Simulation summary

FrRbAg2Te2 (space group P-3m1), +2.25% shear strain between [11-20] and [1-100] by HISS → calculated direct gap E<sub>g</sub>,dir 1.476 eV, strain-induced change in total energy 1.056 meV/atom, σ<sub>shear</sub> 0.407 GPa
bismuth scandium selenide (BiSc<sub>3</sub>Se<sub>6</sub>) (space group Pm) by HSE06+D3(BJ) → calculated direct gap E<sub>g</sub>,dir 2.014 eV, m<sub>h</sub>* (harmonic average over directions) 0.774 m0
cadmium mercury sulfide (Cd<sub>3</sub>HgS<sub>4</sub>) (space group Cmmm) by AK13 → calculated direct gap E<sub>g</sub>,dir 0.585 eV
rubidium indium phosphide (Rb<sub>3</sub>InP<sub>2</sub>) (space group Ibam) by HLE17 → calculated direct gap E<sub>g</sub>,dir 1.394 eV
scandium indium aluminum nitride (ScIn<sub>2</sub>AlN<sub>4</sub>) (space group I-4) by CAM-B3LYP → calculated direct gap E<sub>g</sub>,dir 5.932 eV
cesium lead bromide (space group I4/mcm) by revM06 → calculated direct gap E<sub>g</sub>,dir 4.103 eV
indium gallium arsenide (InGa<sub>5</sub>As<sub>6</sub>) (space group P3m1), constrained to the InGa<sub>5</sub>P<sub>6</sub> lattice by B3LYP → calculated direct gap E<sub>g</sub>,dir 1.694 eV
Cl<sub>2</sub>GaI (space group C2/m), pressure: 6 GPa by HSE06+D3 → calculated direct gap E<sub>g</sub>,dir 4.240 eV
Rb2Pt3Te4 (space group Fmmm) by DD-r2SCANH → calculated direct gap E<sub>g</sub>,dir 1.863 eV
palladium mercury sulfide (PdHgS<sub>2</sub>) (space group P3m1), constrained to the PtHgS<sub>2</sub> lattice by HSE06 hybrid DFT (remark: doubtful: it relaxed to a cell whose proportions differ from the given one's by over 8%) → calculated direct gap E<sub>g</sub>,dir 0.950 eV
In6AlP5As2 (space group R3m) by HSE12 → calculated direct gap E<sub>g</sub>,dir 1.430 eV
scandium aluminate (space group R3c) by HSE06 hybrid DFT → calculated direct gap E<sub>g</sub>,dir 6.801 eV
barium thiosilicate (space group P2<sub>1</sub>/m), constrained to the Sr<sub>2</sub>SiS<sub>4</sub> lattice by r2SCAN meta-GGA → calculated direct gap E<sub>g</sub>,dir 3.361 eV
scandium indium nitride (ScInN<sub>2</sub>) (space group R-3m), pressure: 6 GPa by mTASK → calculated direct gap E<sub>g</sub>,dir 3.805 eV
B4 magnesium selenide, ε<sub>biax</sub> = +2.4% in the (10-10) plane by GW (G0W0 from r2SCAN) → calculated direct gap E<sub>g</sub>,dir 4.291 eV [experiment: unstrained MgSe (zinc blende, F-43m): band gap = 4.05 eV (300 K)]
Al<sub>3</sub>As<sub>2</sub>Ga<sub>2</sub>P<sub>3</sub> (space group R3m), (0001) in-plane biaxial strain of +1%, no out-of-plane cell relaxation by BLYP → calculated direct gap E<sub>g</sub>,dir 1.200 eV
rubidium lithium chloride (RbLiCl<sub>2</sub>) (space group Cmcm) by B3PW91 → calculated direct gap E<sub>g</sub>,dir 6.899 eV
chalcopyrite copper aluminum disulfide, ε<sub>biax</sub> = -3% in the (110) plane by HSE06 hybrid DFT → calculated direct gap E<sub>g</sub>,dir 2.911 eV, strain-induced change in total energy 16.24 meV/atom, mean in-plane stress σ<sub>∥</sub> (positive = tensile) -4.689 GPa [experiment: unstrained CuAlS2 (chalcopyrite, I-42d): band gap = 3.5 eV (direct)]
cesium lithium fluoride (CsLi<sub>2</sub>F<sub>3</sub>) (space group I4/mmm) by DD-r2SCANH+SOC → calculated direct gap E<sub>g</sub>,dir 12.54 eV
Na2YKI5Br (space group P1) by HSE06 hybrid DFT → calculated direct gap E<sub>g</sub>,dir 4.588 eV
copper gallium bromide (CuGaBr<sub>4</sub>) (space group I-4) by SCAN0 → calculated direct gap E<sub>g</sub>,dir 4.306 eV
barium hexafluoronickelate(IV) (space group R-3m), uniaxially strained by +1% along [1-100] by HSE06 hybrid DFT → calculated direct gap E<sub>g</sub>,dir 3.888 eV
magnesium lanthanum zirconium oxide (MgLa<sub>2</sub>ZrO<sub>6</sub>) (space group R3) by GGA-PBEsol → calculated direct gap E<sub>g</sub>,dir 4.363 eV
lanthanum copper oxide (LaCuO<sub>2</sub>) (space group P6<sub>3</sub>/mmc), ε<sub>biax</sub> = +1% in the (0001) plane by GGA-PBEsol → calculated direct gap E<sub>g</sub>,dir 2.341 eV